First-principles data

WC gives Ge2IrPt [No. 11] a density of states within about 0.2 eV of the Fermi level of 0.164 states/eV per atom. DFT (PBEsol) gives a (110) film of LaSb (about 15 Å thick, with gadolinium in place of the outermost lanthanum) a density of states within about 0.2 eV of the Fermi level of 1.378 states/eV per atom, a spin polarisation near the Fermi level of -69.70 % and a largest spin moment on one atom of 7.108 μB. HISS predicts that a LaMgSn(100) slab [No. 139] (9.1 Å thick film) has a density of states within about 0.2 eV of the Fermi level of 0.523 states/eV per atom. TASK predicts that a NiPSc(001) slab [No. 62] (3.5 Å thick film) has a density of states within about 0.2 eV of the Fermi level of 0.573 states/eV per atom. DFT (PBEsol) predicts that the (010) surface of Ca2GaAl2 [C2/m] (4.5 Å film) has a density of states within about 0.2 eV of the Fermi level of 0.576 states/eV per atom. r2SCAN+rVV10 predicts that the (100) surface of TaCo4Ga3 [I4/mmm] (4.1 Å film) has a density of states within about 0.2 eV of the Fermi level of 0.573 states/eV per atom, a spin polarisation near the Fermi level of -64.79 % and a largest spin moment on one atom of 1.398 μB. DFT (LDA) predicts that a (100) film of GaNi4Pt4 (thickness ≈ 8 Å, indices referred to the ordered cell, Fe substituted for the outermost Ni) has a density of states within about 0.2 eV of the Fermi level of 1.065 states/eV per atom, a spin polarisation near the Fermi level of -43.67 % and a largest spin moment on one atom of 2.879 μB. DFT (r2SCAN) gives an InTi3(111) slab [No. 221] (9.5 Å thick film) a density of states within about 0.2 eV of the Fermi level of 1.399 states/eV per atom. PBEsol+D3(BJ) gives a (001) film of Ag3Au2Zn6 (with a thickness of about 10 Å, orientation given in the ordered crystal's own axes) (remark: doubtful) a density of states within about 0.2 eV of the Fermi level of 0.301 states/eV per atom. DFT (r2SCAN) predicts that Ti3TaIn2 [P-3m1] has a density of states within about 0.2 eV of the Fermi level of 0.707 states/eV per atom. TASK gives a (10-10) film of Pt3GeBi5 (about 11 Å thick (on the ordered crystal's own axes), with Sb for the outermost Bi) (remark: doubtful) a density of states within about 0.2 eV of the Fermi level of 0.546 states/eV per atom. hybrid DFT (HSE06) gives the (001) surface of AgInSn3 [C2/m] (17.4 Å film) a density of states within about 0.2 eV of the Fermi level of 0.384 states/eV per atom. hybrid DFT (HSE06) predicts that a C2PSnTa4(11-20) slab [No. 187] (4.9 Å thick film) has a density of states within about 0.2 eV of the Fermi level of 0.384 states/eV per atom. DFT (r2SCAN) gives a Bi2NiPt(11-20) slab [No. 164] (10.7 Å thick film) a density of states within about 0.2 eV of the Fermi level of 0.545 states/eV per atom. SOGGA gives the (11-20) surface of Hf2ZrTiN4 [P3m1] (4.6 Å film) a density of states within about 0.2 eV of the Fermi level of 0.648 states/eV per atom. hybrid DFT (HSE06) predicts that a CoV7(100) slab [No. 139] (10.3 Å thick film) has a density of states within about 0.2 eV of the Fermi level of 0.638 states/eV per atom.